non-crystalline Al$_2$O$_3$ layer over a non-crystalline InGaZnO$_4$ underlayer, O atom (bonded to 3 Al at 1.81 to 1.88 Å; 0.6 Å into the amorphous Al2O3 from the interface) in a stack by r²SCAN ΔSCF on HSE06 geometries (remark: atoms' shifts narrowly missed their lab check; one small model of the interface; the band offset between the layers probably has the wrong sign) => O 1s core-level shift with respect to the mean binding energy in the a-InGaZnO$_4$ interior 0.28 eV
low-density a-InGaZnO$_4$ model with ρ = 5.24 g·cm⁻³, O atom (neighbours Ga at 1.86 Å (which has 4 O), Ga at 2.02 Å (5 O), In at 2.24 Å (6 O), In at 2.37 Å (5 O); 3.37 Å from the defect) at an O vacancy (charge 0; the missing O was bonded to 2 Ga and 1 Zn; nearest metals Zn at 1.5 Å, Ga at 1.5 Å, Ga at 2.6 Å, In at 3.3 Å and In at 3.8 Å) by r²SCAN ΔSCF (remark: not checked against measurements; a learned potential made the glass; includes a lasting rearrangement of the glass) => XPS chemical shift ΔE$_b$ of the O 1s level relative to its mean in the defect-free film -0.15 eV
sapphire (alumina), ($\mathrm{C_{Al}}$ + $\mathrm{Ga_{Al}}$) complex, charge +1, atom: O with 1 C at 1.30 Å and 1 Al at 2.00 Å, 1.3 Å from the defect by PBEsol ΔSCF on r²SCAN geometries (remark: such values missed their lab check) => O 1s core-level shift relative to the perfect crystal 2.62 eV
OH-terminated amorphous SiO$_2$ (4.1 OH nm⁻²), O atom (in C4H11O3Si; bonded to H and Si; donating an H bond to O) of the adsorbed product of the step O-Si(OEt)3* + H2O → O-Si(OH)(OEt)2* + EtOH (earlier: Si(OEt)4 binds at O-H and loses OEt as EtOH), θ = 0.69 nm⁻² by r²SCAN ΔSCF on r²SCAN+rVV10 geometries (remark: not checked against measurements; one small patch, and a learned potential made the glass; the surface is metastable, as it has a lower form; the product may have lower forms) => O 1s binding energy shift relative to O bonded to 2 H in gas-phase H$_2$O -1.92 eV, initial-state O 1s chemical shift referenced to O bonded to 2 H atoms in the free H$_2$O molecule 0.17 eV, final-state contribution to the O 1s core-level shift relative to O bonded to 2 H in gas-phase H$_2$O -2.09 eV
monoclinic hafnium oxide [P2$_1$/c], ($\mathrm{W_{Hf}}$ + $\mathrm{O_{i}}$) complex, charge 0, atom: O with 1 W at 1.97 Å, 2 Hf at 2.22 to 2.28 Å and 4 O at 2.26 to 2.51 Å, part of the defect by HSE06 ΔSCF on r²SCAN geometries (remark: such values missed their lab check) => O 1s core-level shift with respect to the site-averaged pristine bulk value -0.44 eV
amorphous Ga2O3, O atom (of a hydroxyl; neighbours Ga at 1.87 Å (which has 4 O), Ga at 1.95 Å (5 O); H at 1.002 Å; 1.0 Å from the defect) at interstitial H (charge +1; as a hydroxyl; nearest metals Ga at 2.4 Å, Ga at 2.4 Å, Ga at 2.7 Å, Ga at 2.7 Å and Ga at 2.7 Å) by LAK ΔSCF on r²SCAN geometries (remark: a learned potential made the glass; without the cell's charged background, about 0.2 eV higher per unit of positive charge) => XPS chemical shift ΔE$_b$ of the O 1s level relative to its mean in the defect-free film 1.12 eV
zincite (zinc oxide), $\mathrm{Sb_{Zn}}$, charge +3, atom: O with 1 Sb at 1.93 Å and 3 Zn at 2.08 to 2.16 Å, 1.9 Å from the defect by r²SCAN ΔSCF (remark: such values missed their lab check) => O 1s core-level shift relative to the perfect crystal 2.30 eV, initial-state component of the oxygen 1s XPS chemical shift, referenced to the defect-free host 2.42 eV, screening contribution to the O 1s binding-energy shift with respect to the pristine crystal -0.12 eV
amorphous Al$_2$O$_3$ layer on beta-Ga$_2$O$_3$($\bar{2}$01), O atom (bonded to 2 Al at 1.82 to 1.90 Å and 2 Ga at 2.15 to 2.22 Å; 1.2 Å into the amorphous Al2O3 from the interface) in a stack by PBEsol ΔSCF on HSE06 geometries (remark: atoms' shifts narrowly missed their lab check; one small model of the interface; the glass has partly ordered; includes this model's interface dipole) => O 1s binding energy shift with respect to the average peak position within the β-Ga$_2$O$_3$ 0.30 eV, initial-state part of the O 1s shift (relative to the mean line inside the β-Ga2O3) -0.07 eV, final-state (screening) part of the O 1s shift (relative to the mean line inside the β-Ga2O3) 0.37 eV
amorphous In-Ga-Zn oxide (In:Ga:Zn = 4:2:3), O atom (neighbours Ga at 1.90 Å (which has 5 O), Ga at 1.93 Å (5 O), Zn at 1.95 Å (4 O), In at 2.28 Å (6 O)), defect-free, quenched sample 1 by LAK ΔSCF on r²SCAN geometries (remark: not checked against measurements; a learned potential made the glass) => XPS chemical shift ΔE$_b$ of the O 1s level relative to its mean in the defect-free film 0.36 eV
a-InZnO (In:Zn = 5:1), O atom (neighbours Zn at 2.06 Å (which has 5 O), In at 2.15 Å (5 O), In at 2.24 Å (6 O), In at 2.40 Å (5 O); 3.84 Å from the defect) at an O vacancy (charge 0; the missing O was bonded to 4 In; nearest metals In at 1.8 Å, In at 2.0 Å, In at 2.8 Å, In at 2.8 Å and In at 3.7 Å) by LAK ΔSCF on r²SCAN geometries (remark: not checked against measurements; a learned potential made the glass; the structure isn't a minimum in HSE06; it may ionize in a larger cell; includes a lasting rearrangement of the glass) => XPS chemical shift ΔE$_b$ of the O 1s level relative to its mean in the defect-free film -0.17 eV
uncovered (0001) face of cobalt, O atom (bonded to 3 Co of the surface; one of 3 alike) of reacted O3 (split into 3 × O (on Co)), θ = 1.19 nm⁻² by r²SCAN ΔSCF on r²SCAN+rVV10 geometries (remark: not checked against measurements; other products may be lower) => O 1s XPS BE shift (ref. O bonded to O in O$_3$ gas, adsorbate-free surface WF added) -7.52 eV, ΔBE_initial(O 1s) vs O bonded to O in gas-phase O$_3$ (adsorbate-free surface WF added) -2.45 eV, core-hole relaxation part of the work-function-corrected ΔE$_B$(O 1s) w.r.t. O bound to a neighbouring O in gas-phase O$_3$ (adsorbate-free surface's φ added) -5.07 eV
non-crystalline HfO$_2$ layer over a non-crystalline SiO$_2$ underlayer, O atom (bonded to 1 H at 0.96 Å, 1 Si at 1.67 Å and 1 Hf at 2.23 Å; bonded to the added H; 1.6 Å into the amorphous SiO2 from the interface) at interstitial H (charge +1; 2.1 Å into the amorphous SiO2 from the interface) in a stack by r²SCAN ΔSCF on HSE06 geometries (remark: atoms' shifts narrowly missed their lab check; one small model of the interface; includes this model's interface dipole; not converged with the cell's size) => O 1s core-electron binding energy shift (ΔCEBE), zeroed at the interior average of the amorphous HfO$_2$ film without the defect 3.68 eV